First-principles data

HfTi2B6 in R-3m, no. 166
functional: WC
remark: doubtful: it includes the strain energy of another functional's geometry
mixing energy relative to TiB2 and HfB2 in the P6/mmm structure: 20.87 meV per atom